First-principles data

## aluminum ad-atom on a single freestanding sheet of 2H-phase WS₂
r2SCAN+rVV10 results
remark: depends on the cell's size; not checked against measurements
formation energy when neutral (from fcc Al): 2.56 eV

## intralayer interstitial Li in free-standing monolayer WSe₂ (2H phase)
r2SCAN+rVV10 results
remark: the same atoms are lower as another defect; not checked against measurements
formation energy when neutral (from bcc Li): 3.34 eV

## an adatom of O on free-standing monolayer MoS2 (2H) under 2% biaxial tension
HSE06 results
remark: not checked against measurements
formation energy when neutral (from O2 gas): -0.38 eV

## substitutional O on the S site of freestanding single-layer Janus WSSe (2H phase)
r2SCAN+rVV10 results
remark: not checked against measurements
formation energy when neutral (from O2 gas and α-S): -1.24 eV

## Te substituting for S in free-standing monolayer 1T-ZrS₂
r2SCAN+rVV10 results
remark: not checked against measurements
formation energy when neutral (from solid Te and α-S): 1.20 eV

## substitutional Y on the Mo site in freestanding 2H-MoSe₂ monolayer
HSE06 results
remark: a lower bound, as the guest's own compounds aren't counted; not checked against measurements
formation energy when neutral (Mo-rich, with Y from hcp Y): 0.46 eV
formation energy when neutral (Se-rich, with Y from hcp Y): -1.85 eV

## F substituting for S in free-standing monolayer 1T-SnS₂
r2SCAN+rVV10 results
remark: depends on the cell's size; a carrier spreads over the cell; a lower bound, as the guest's own compounds aren't counted; not checked against measurements
formation energy when neutral (Sn-rich, with F from F2 gas): -2.71 eV
formation energy when neutral (S-rich, with F from F2 gas): -2.02 eV

## tungsten ad-atom on a single freestanding sheet of 2H-phase MoTe₂
r2SCAN+rVV10 results
remark: the same atoms are lower as another defect; not checked against measurements
formation energy when neutral (from bcc W): 6.70 eV

## Ti substituting for B in free-standing single-layer h-BN
r2SCAN+rVV10 results
remark: depends on the cell's size; a lower bound, as the guest's own compounds aren't counted; not checked against measurements
formation energy when neutral (B-rich, with Ti from hcp Ti): 3.47 eV
formation energy when neutral (N-rich, with Ti from hcp Ti): 0.78 eV

## Si substituting for S in free-standing monolayer 1T-HfS₂
rev-vdW-DF2 results
remark: a lower bound, as the guest's own compounds aren't counted; not checked against measurements
formation energy when neutral (Hf-rich, with Si from diamond-structure Si): 2.55 eV
formation energy when neutral (S-rich, with Si from diamond-structure Si): 4.91 eV

## Zr on Hf's site in free-standing monolayer 1T-HfSe2
rev-vdW-DF2 results
remark: a lower bound, as the guest's own compounds aren't counted; not checked against measurements
formation energy when neutral (Hf-rich, with Zr from hcp Zr): -0.07 eV
formation energy when neutral (Se-rich, with Zr from hcp Zr): -3.89 eV

## an adatom of F on free-standing monolayer SnO
r2SCAN+rVV10 results
remark: not checked against measurements
formation energy when neutral (from F2 gas): -2.34 eV